HSE12s+SOC predicts that the (110) surface plane of cubic PtZnIn [F-43m] (d_slab = 4.3 Å) (remark: doubtful: it includes the strain energy of another functional's geometry) has a surface energy per unit area of 0.95 J/m2.
r²SCAN gives the (100) surface plane of orthorhombic Pt2Cu5Ge [Pbam] (d_slab = 7.9 Å) a density of states within about 0.2 eV of the Fermi energy of 0.282 states/eV per atom.
HISS predicts that monoclinic Co2Pd2Ni5 [C2/m] (remark: doubtful: the cell isn't fully relaxed) has a calculated band gap of 0.00 eV.
r2SCAN+SOC gives the (11-20) surface plane of rhombohedral Ga4N3P [R3m] (d_slab = 6.7 Å) (remark: doubtful: it includes the strain energy of another functional's geometry) a surface energy per unit area of 0.95 J/m2.
GGA-PBEsol gives the (10-10) surface plane of hexagonal SrAl [P63/mmc] (d_slab = 11.6 Å) an avg. NN distance rNN of 2.946 angstrom, a z_max − z_min of the slab's atomic positions of 10.23 angstrom and a smallest interatomic separation of 2.474 angstrom.
GGA-PBEsol gives Cd2ZnSeSTe [Cm] an average distance from S to its 4 nearest neighbors of 2.506 angstrom and an average distance from Se to its 4 nearest neighbors of 2.605 angstrom.
SevenNet-l3i5 (machine-learned potential) gives the (100) surface of V5Pd [C2/m] (17.7 Å film) a surface energy per unit area of 2.92 J/m2.
r2SCAN+rVV10 predicts that orthorhombic MoSe3 (molybdenum triselenide) [Cmcm] has a bulk elastic modulus of 40 GPa.
r2SCAN+D3(BJ) predicts that a neutral vacancy on the aluminum sublattice (VAl) (site 1 of 3) in monoclinic InAl3N3P [Pm] (32 atoms/cell) has a calculated largest Eg near the Fermi energy of 0.469 eV and a calculated HOMO-LUMO energy gap ΔEHL of 0.000 eV.
r²SCAN gives the (001) surface plane of monoclinic Nb10Mo [C2/m] (d_slab = 12.3 Å) a density of states within about 0.2 eV of the Fermi energy of 1.161 states/eV per atom.
HSEsol gives the neutral oxygen interstitial (O_i) in orthorhombic Sr2Bi3 [Pnna] (40 atoms/cell) a density of states within about 0.4 eV of the Fermi energy of 0.259 states/eV per atom.
r²SCAN gives rhombohedral Cd6ZnS4Se3 [R3m] a lattice constant a of 4.175 angstrom and a cell parameter along the c axis of 72.25 angstrom.